First-principles data

r2SCAN meta-GGA predicts that tetragonal Pt$_6$InSb (P4/mmm) has a colour CIELAB (L*) of 83, a colour CIELAB (a*) of -3, a colour CIELAB (b*) of 2 and a colour CIELAB (C*) of 3.

r2SCAN meta-GGA predicts that triclinic Ba$_5$Hf$_2$N$_6$ (P-1) has a shear modulus of 28.1 GPa, a Young's modulus of 73.3 GPa, a Poisson ratio of 0.30, a density of 6.68 g/cm³, a hydrostatic bulk modulus of 61.9 GPa and a universal anisotropy index of 0.53.

HSE06 hybrid DFT gives La2Mn3Sb3O14 (C2/m) a computed least direct gap of 2.55 eV and a computed band gap with spin-orbit coupling of 2.42 eV.

r2SCAN meta-GGA gives Bi2MnS4 (C2/m) a sizes of spin moments (with spin-orbit coupling, Mn) of 4.30 μB.

r2SCAN meta-GGA predicts that orthorhombic V$_4$WRu$_3$ (Pmmm) has a reflectance (450 nm) of 63 %, a reflectance (550 nm) of 61 %, a reflectance (633 nm) of 61 % and a reflectance (650 nm) of 62 %.

r2SCAN meta-GGA gives rhombohedral Ba$_2$Au$_6$SiBi (R-3m) a plasma frequency of 3.12 eV, a rms Fermi velocity of 5.99 ×10⁵ m/s, a resistivity times mean free path of 32.1 ×10⁻¹⁶ Ω m², a lowest plasma frequency of 2.45 eV, a highest plasma frequency of 3.41 eV and a resistivity times mean free path along best axis of 27.2 ×10⁻¹⁶ Ω m².

r²SCAN+rVV10 predicts that RbGe2SbCl8 (P-1) has a volume of 28.5 Å³/atom.

r2SCAN meta-GGA predicts that monoclinic FrCr$_5$Se$_8$ (C2/m) has an other spins edge below the valence band top of 0.25 eV and an other spins edge above the conduction band bottom of 0.82 eV.

r2SCAN meta-GGA gives L10 VRh a states at the Fermi level per eV per atom of its element (V 3d) of 1.46 and a states at the Fermi level per eV per atom of its element (Rh 4d) of 0.40.

r²SCAN shifted to the HSE06 gap gives BaZn2P2 (Pnma) a refractive index at long wavelengths of 3.24, an electronic permittivity of 10.5, a refractive index at 589 nm of 3.85, a birefringence at long wavelengths of 0.123, a birefringence at 589 nm of 0.369 and an onset of direct absorption at 1 per μm of 1.75 eV.

r2SCAN meta-GGA predicts that hexagonal Mg$_2$IrGe (P6$_3$/mmc) has a states at Fermi level with spin-orbit coupling of 0.28 per eV per atom.

r2SCAN meta-GGA predicts that ZrNbAl2 (Pnma) has an interband ε2 (3 eV) of 17 and an interband ε2 (5 eV) of 10.

r2SCAN meta-GGA predicts that Tm$_2$CdS$_4$ thiospinel has a bulk modulus of 72 GPa.

r²SCAN+rVV10 gives monoclinic C$_4$H$_8$CuN$_4$O$_8$ (C2/c) a magnetic moment of 0.00 μB/atom.

r²SCAN+U gives monoclinic BaTi$_6$O$_{12}$ (C2/m) an effective density of valence states at 300 K of 5.8e+20 per cm³, a distance to the next valence band of its spin of 0.00 eV and a distance to the valence top of the other spin of 2.88 eV.

r2SCAN meta-GGA predicts that Ni5GaAl2 (I4/mmm) has a mean Bader basin volume (Ni) of 13.7 Å³, a mean Bader basin volume (Ga) of 11.7 Å³ and a mean Bader basin volume (Al) of 5.4 Å³.